r2SCAN + Boltzmann transport predicts that Al-terminated θ-CuAl2(001) roughened by a half-monolayer strip of its own atoms between two straight steps (inter-step distance around 12.0 Å, slab cross-section 144 Å²) (remark: this method missed its lab check on pure metals) has a fraction of drift momentum lost in surface scattering, 1 - p (0 if specular) of 0.689, a one surface's contribution to (ρ − ρ0)d in a thick film, averaged over all current directions of 13.70 μΩ cm nm, a Δρ·d per surface (thick-film limit, current along [010], parallel to the steps) of 11.23 μΩ cm nm and a (ρ − ρ_bulk)·t per surface of a thick film (current along [100], ⊥ steps) of 16.10 μΩ cm nm.

DFT (r2SCAN) gives near-interface oxygen vacancy in a-SiO2/a-InGaZnO4, structural model 2 (1.3 Å into the amorphous InGaZnO4 from interface 2, total charge +1, reaction: H in the O vacancy → the vacancy + H on a nearby anion) (remark: one path at one site in one model; not checked against measurements) a forward reaction barrier of 1.11 eV.

r2SCAN + a Boltzmann size-effect model gives orthorhombic palladium monosilicide (single-crystalline, (101) top surface, in-plane current with I ⟂ [010], specularity parameter p = 0 at all surfaces) (remark: not checked against measurements; its bulk resistivity comes from a calculation that missed its lab check) a square-wire resistivity at 295 K and 5 nm linewidth of 47.2 μΩ cm, a square-wire resistivity at 295 K and 10 nm linewidth of 30.3 μΩ cm and a square-wire resistivity at 295 K and 20 nm linewidth of 21.8 μΩ cm.

DFT (r2SCAN) predicts that vacancy-mediated Pt diffusion on the Cu sublattice in copper (Cu) (path: the lowest for long-range travel) (remark: the same calculation in PBEsol missed its lab check) has a migration volume (positive if pressure raises the barrier) of 0.8 Å³, a lowest slope of migration energy vs. tensile biaxial strain in the (111) plane among hop orientations of -28 meV/%, a strain derivative of the migration barrier for biaxial strain in the (111) plane (tensile positive), maximum over orientations of 6 meV/%, a min. dE_m/dε over orientations (uniaxial stress ∥ [100], tensile ε > 0) of -71 meV/% and a max. dE_m/dε over orientations (uniaxial stress ∥ [100], tensile ε > 0) of 34 meV/%.

rev-vdW-DF2 predicts that the band of the symmetric C-H stretch of CH3 bonded to N (mixed with the C-H stretch of CH2 bonded to C and N; 3 modes per cell) at the reacting site after the step O-H* + Hf(NEtMe)4 → O-Hf(NEtMe)3* + HNEtMe on Ge(100)-(2×1), with one OH and one H on each dimer, and every OH on the same side of the row (1.3 nm² cell) (remark: the product may have lower forms) has a bond length averaged over the stretching bonds of 1.110 Å.

RPBE//rev-vdW-DF2 gives Ru(chd)(CO)3 adsorbed on Ru(0001) (chd: 1,3-cyclohexadiene) (remark: the same calculation in rev-vdW-DF2 missed its lab check on binding energies) a harmonic-oscillator adsorption free energy at 10 Pa, 200 °C of 0.40 eV, a harmonic-oscillator adsorption free energy at 10 Pa, 300 °C of 0.74 eV and a harmonic-oscillator adsorption free energy at 10 Pa, 400 °C of 1.08 eV.

harmonic transition-state theory on r2SCAN+rVV10//rev-vdW-DF2 gives the reaction CCCCC* → CCC* + C2* on Al/Co-terminated CoAl(110) (remark: the same calculation in rev-vdW-DF2 missed its lab check on barriers; the program warned about an electronic state; the energy of spin polarization is rev-vdW-DF2's; the slab's lower magnetic state isn't used) a log10 of the reverse reaction rate per site in s⁻¹ at unit coverages and 300 °C of 1.6.

DFT (r2SCAN) gives Si-terminated C54 TiSi2(111) with a flat, clean surface (cut with its top layer 0.33 Å above the next (Ti) layer, primitive surface cell, with a the shortest axis and c the longest) a top interlayer relaxation Δd12 (negative = contraction) of -25.9 %.

DD-PBE0 on HSE06 geometries gives the (La_{Hf}–V_{O}) defect complex in m-hafnium oxide (charge -2, spin 1/2, on the O site with 3 Hf at a mean 2.08 Å, about C1 symmetry, nucleus: Hf with 6 O at 2.03 to 2.31 Å, 3.24 Å from the atom with the most spin) a local spin population from Voronoi analysis of 0.016 electrons.

hybrid DFT (HSE06) gives Sb_{Cd} in cadmoselite (cadmium selenide) (remark: a further charge may be stable; a charge may not be stable) a highest stable charge state of 2 e.

r2SCAN+rVV10 gives InGaZnO4 (amorphous, initially bare) after 2-for-1 substitution of Cl for O at 6.0 O sites per square nanometer (1.16 nm² surface cell) (remark: a rebuilt layer, which a real surface needn't reach; one patch of a glass that a learned potential made) an initial mean Bader charge of surface Ga later bonded to 1 added Cl of 1.91 e, a ⟨q_Bader⟩ after modification, surface Ga coordinated by 1 added Cl of 1.85 e, a starting mean length of the surviving Ga–O back bonds at surface Ga to which 1 added Cl will be bonded of 1.878 Å and a mean d(Ga–O) of intact back bonds, post-modification, surface Ga with 1 added Cl of 1.866 Å.

r2SCAN on r2SCAN+rVV10 geometries gives a free-standing (011) film of 12 cation layers cut from polar orthorhombic (Pca21) Hf0.5Zr0.5O2 (polar axis c, Hf and Zr in alternate planes, bare, faces named by its polarization as cut) (remark: not checked against measurements; the film left that phase as it relaxed, and what it became depends on the search) a slab energy in excess of the bulk crystal divided by the total area of both surfaces of 1.505 J m-2, an energy with respect to the bulk monoclinic (P21/c) phase of 348.0 meV per cation and a vacuum level (VL) offset of the +P face with respect to the −P face of 0.00 eV.

DFT-PBEsol gives Ta6 cluster adsorbed on the bare TiN(111) surface with Ti termination (lowest-energy structure found, unreacted with the surface) (remark: the same calculation in r2SCAN+rVV10 missed its lab check; includes a change of the slab's own moment; a larger cell may hold a lower, longer shape; the slab's magnetism may be an artefact) a per-atom dissociation energy of the supported cluster into isolated adatoms of 1.35 eV and an energy cost of splitting off one atom as an isolated adatom of 1.88 eV.

transition-state theory on rev-vdW-DF2//r2SCAN+rVV10 gives tetrakis(dimethylamido)hafnium adsorbed on a full inhibitor layer of diethyl sulfide (bound by Et2S → C2H5S* + C2H5*; 2.7 per nm²), less one molecule per cell, on clean W(110) (A = 1.48 nm², P = 10 Pa) (remark: not checked against measurements; with estimated vibrations) a log10 θeq of the intact molecule at 250 °C, neglecting reactions of -8.4.

hybrid DFT (HSE06) predicts that Ca,W-codoped polar orthorhombic Hf0.5Zr0.5O2 (Pca2₁) with 6.25% Ca and 6.25% W on the cation sites (zero stress, one Hf14Zr14Ca2W2O64 special quasirandom structure (SQS)) (remark: not checked against measurements) has a calculated bandgap energy (counting any defect levels) of 4.15 eV.

RPBE//rev-vdW-DF2 gives the reaction Si2H6* + I* → SiH3SiH2* + HI* on Si-terminated TaSi2(10-12) precovered with 6.5 I per nm² (surface cell area 1.53 nm²) (remark: the surface itself rearranges; an adsorbed state may be short-lived; the barrier may be too high, as the path starts above the reactants' lowest state; the layer rearranges into a higher form than its reference, and a lower one may exist; the search may have missed a lower arrangement of the layer; only an estimate, as no saddle converged) an Ea relative to separately adsorbed reactants of 3.36 eV and an ETS − E(separately adsorbed products) of 2.46 eV.